Simulation summary

ferroelectric orthorhombic hafnium oxide, K_i / HSE (remark: this charge state isn't settled) / distance from the K atom to its nearest neighbour, O (charge -5) 2.22 Å
cubic strontium titanium oxide, Ti-site K / DD-RSH-CAM (remark: this charge state isn't settled) / distance from the K atom to its nearest neighbour, O (charge -1) 2.31 Å / displacement of the K atom from the lattice site (charge -1) 0.64 Å / distance from the K atom to its nearest neighbour, O (charge -3) 2.26 Å / displacement of the K atom from the lattice site (charge -3) 0.01 Å